Computed values

BaGe7N10 [Pc] / HSE06 / energy of formation: -0.20 eV per atom
brucite (magnesium dihydroxide) / HSE06+D3 / net moment: 0.00 μB per atom